Td-IrTaTe4, two-dimensional structure, 2 ML
functional: r²SCAN+D3(BJ)
work function φ: 4.52 eV

triclinic Ge3Sc2Se3Te3 in P-1, arsenic replacing selenium (As_Se) (6-fold site), 1-in-9 replacement
functional: LAK
calculated HOMO-LUMO gap: 0.000 eV